formula & symmetry & case & functional & remark & result & experiment \\
\hline
tetragonal Pb2ZrTiO6 & P4mm, tetragonal & [110] axis strained uniaxially by -0.5% & GGA-PBEsol & - & volume 13.5 Å³ per atom & - \\
trigonal GaAlSb2 & P3m1, trigonal & [1-100] axis strained uniaxially by +1.5% & DFT-LDA & - & volume 28.5 Å³ per atom & - \\
tetragonal SrHfO3 & P4/mbm, tetragonal & biaxially strained by -3% in the (110) plane & GGA-PBEsol & - & relative change in the (110) interplanar spacing 1.675 % & - \\
trigonal MoReS3Se & P3m1, trigonal & [1-100] axis strained uniaxially by -3% & PBE+D3(BJ) & - & volume 17.2 Å³ per atom & - \\
YFe3GaBi & P-6m2 & -1.5% uniaxial strain along [1-100] & GGA-PBEsol & - & volume 16.9 Å³ per atom & - \\
RuCoRh & I4mm & on the lattice of RuCoNi & GGA-PBEsol & - & D(E) averaged from about 0.2 eV below to about 0.2 eV above E_F 1.172 states/eV per atom; average v_F 4.022 10⁵ m/s; spin polarisation in the vicinity of the Fermi level 4.01 %; intraband plasma frequency ω_p (isotropic average) 7.524 eV; ħω_p,ab 8.210 eV; c-axis Drude plasma frequency 5.920 eV & - \\
tetragonal Co4NiGe10 & I4/mmm, tetragonal & - & GGA-PBE & - & calculated energy band gap 0.00 eV & - \\
trigonal AgIn & P3m1, trigonal & [0001] axis strained uniaxially by +1.6% & SCAN & doubtful & D(E) averaged from about 0.2 eV below to about 0.2 eV above E_F 0.309 states/eV per atom & - \\
orthorhombic Nd3Ni2Si3 & Cmcm, orthorhombic & - & GGA-PBE & - & heat of formation -0.70 eV per atom & - \\
orthorhombic Ba4MgZnAs4 & I222, orthorhombic & - & PET-OMat-S (machine-learned potential) & without LO-TO splitting & highest-frequency Γ mode without LO–TO splitting 263 1/cm & - \\
trigonal Ir2Ni2GeSi & P3m1, trigonal & - & PET-OMat-S (machine-learned potential) & - & G_H 19.54 GPa; aggregate Young's modulus Y (VRH) 56.56 GPa; elastic stiffness coefficient c11 299.5 GPa; elastic stiffness coefficient c12 231.0 GPa; elastic stiffness coefficient c13 147.2 GPa; elastic stiffness coefficient c33 155.5 GPa & - \\
monoclinic GeSiP2 & Cm, monoclinic & biaxially strained by +1.5% in the (010) plane & GGA-PBEsol & - & D(E) averaged from about 0.2 eV below to about 0.2 eV above E_F 0.199 states/eV per atom; average v_F 12.87 10⁵ m/s; strain energy per atom 4.734 meV/atom; mean in-plane stress (negative in compression) 3.072 GPa & - \\
CrFeO3 & R3c & -1% biaxial strain in the (0001) plane & LDA+U & - & magnetic moment per atom 0.00 μ_B/atom & - \\
cubic In4SbAs3 & P-43m, cubic & - & PBE0 & - & calculated E_g^dir 0.796 eV & - \\
Ti3Al3C5 & P63/mmc & - & GGA-PBEsol & - & volume 10.5 Å³ per atom & - \\
WTe2 & - & atomically thin sheet & DFT-LDA & - & mean 2D Young's modulus 96.48 N/m & - \\
PbZnSSe & P3m1 & - & PET-OMat-S (machine-learned potential) & - & lowest Γ-point phonon frequency excluding acoustic modes (imaginary reported as negative) 27.67 1/cm & - \\
Cd2Si2Sb3I3 & Cm & - & GGA-PBEsol & doubtful: it includes the strain energy of another functional's geometry & heat of formation -0.11 eV per atom & - \\
TiO2 & Fd-3m & - & DFT-LDA & - & a-axis length 8.292 Å; crystal density 1.861 g/cc; average nearest-neighbour interatomic distance 1.795 Å; shortest O nearest-neighbour distance 1.795 Å; maximum first-shell bond length around oxygen 1.795 Å & TiO2 (rutile, P42/mnm): density = 4.3 g/cm³ (298 K) \\
tetragonal Li4Na2HgPb & P4/mmm, tetragonal & biaxially strained by -0.8% in the (001) plane & GGA-PBEsol & - & volume 20.5 Å³ per atom & - \\
LiCrS2 & C2/m & - & PET-OMat-S (machine-learned potential) & - & K_0 60 GPa & - \\
Mg4Se3Te & P3m1 & - & GGA-PBEsol & - & heat of formation -1.11 eV per atom & - \\
corundum-type In2O3 & R-3c & - & HSE & - & calculated energy band gap 2.79 eV & band gap = 3.0 eV (corundum type, approximate) \\
trigonal CoCuSbP & P3m1, trigonal & biaxially strained by +1% in the (11-20) plane & DFT-LDA & - & volume 15.2 Å³ per atom & - \\
TiSnS3Se & - & sheet, +2% biaxial strain in its plane & PBEsol+SOC & - & D(E) averaged from about 0.2 eV below to about 0.2 eV above E_F 0.196 states/eV per atom & - \\
tetragonal Sr2NiTeO6 & I4/m, tetragonal & - & HSE & not the ground state & maximum atom-resolved spin moment 1.716 μB & - \\
monoclinic Fe4CoPtNi4 & Pm, monoclinic & biaxially strained by +4.5% in the (001) plane & MACE-MPA-0 (machine-learned potential) & - & volume 12.7 Å³ per atom & - \\
orthorhombic TaWSi4 & Cmmm, orthorhombic & [001] axis strained uniaxially by -1.5% & PET-MAD-S 1.6 (machine-learned potential) & - & volume 13.6 Å³ per atom & - \\
orthorhombic tridymite (SiO2) & C2221 & +1.5% uniaxial strain along [100] & HSE06@PBE & - & calculated energy band gap 7.30 eV & unstrained SiO2 (amorphous, fused silica): band gap = 9.0 eV (298 K) \\
tetragonal Fe7Co4Ni3 & P4/mmm, tetragonal & [001] axis strained uniaxially by -2% & GGA-PBE & - & average transverse strain 1.014 % & - \\
SnNBr & - & sheet & HSE & - & calculated E_g^dir 2.368 eV & - \\
orthorhombic MgAl2O4 & Imma, orthorhombic & biaxially strained by +1.2% in the (010) plane & PBE+D3(BJ) & - & calculated E_g^dir 4.407 eV & - \\